DFT results

## K2Zn3SiAs4 (space group C222)
HSE06 results
formation enthalpy: -0.41 eV atom⁻¹

## Mn5As2Se2 (space group P3m1)
r2SCAN+rVV10 results
formation enthalpy: -0.58 eV atom⁻¹

## Cs3Mn5O12 (space group P1)
r2SCAN+U results
formation enthalpy: -1.81 eV atom⁻¹

## Ba6Cr5SiO16 (space group R3)
HSE06 results
formation enthalpy: -2.64 eV atom⁻¹

## Y2CuCoO6 (space group P2_1/m)
r2SCAN+U results
formation enthalpy: -2.48 eV atom⁻¹

## Er4Y3Ir2Po2F2 (space group Imm2)
r²SCAN results
formation enthalpy: -1.68 eV atom⁻¹

## LiNbN2 (space group Fdd2)
r2SCANh results
formation enthalpy: -1.14 eV atom⁻¹

## Th(SO4)2 (space group I-4m2)
r²SCAN results
formation enthalpy: -2.21 eV atom⁻¹
experimental value: Th(SO4)2 (phase not stated): formation enthalpy -602 kcal/mol (298 K)

## SrZn2P2 (space group P-3m1)
PBE results
formation enthalpy: -0.71 eV atom⁻¹

## Cs2AlF5 (space group P4/mmm)
PBE0 results
formation enthalpy: -3.38 eV atom⁻¹

## RbLu2ScO5 (space group P-6m2)
r2SCAN+rVV10 results
formation enthalpy: -3.44 eV atom⁻¹

## Pb2ReO4F3 (space group Pmn21)
r2SCAN+rVV10 results
formation enthalpy: -2.12 eV atom⁻¹

## PaCoGeH2 (space group P-6m2)
r2SCAN+rVV10 results
formation enthalpy: -0.49 eV atom⁻¹

## PdAuPb (space group Pnma)
r²SCAN results
formation enthalpy: -0.12 eV atom⁻¹

## PdBrCl (space group P-1)
optB86b-vdW results
formation enthalpy: -0.43 eV atom⁻¹

## LiTiVO4 (space group Pmn2_1)
r2SCAN+U results
formation enthalpy: -2.82 eV atom⁻¹

## Rb2CaOsO6 (space group Fm-3m)
PBE results
formation enthalpy: -1.71 eV atom⁻¹

## CuMn2Cr2Se6 (space group R-3)
r²SCAN results
formation enthalpy: -0.71 eV atom⁻¹

## KLuHgF6 (space group P-6)
r²SCAN results
formation enthalpy: -3.18 eV atom⁻¹

## Rh2Be17 (space group P-6m2)
PBE results
formation enthalpy: -0.26 eV atom⁻¹

## U2Cr2C3 (space group C2/m)
r²SCAN results
formation enthalpy: -0.25 eV atom⁻¹

## Li5Cu3Re8O32 (space group P3)
r²SCAN results
formation enthalpy: -1.75 eV atom⁻¹

## LiAlSe2 (space group Cmmm)
r²SCAN results
formation enthalpy: -1.23 eV atom⁻¹

## OsBe2B2 (space group Pa-3)
PBE results
formation enthalpy: 0.27 eV atom⁻¹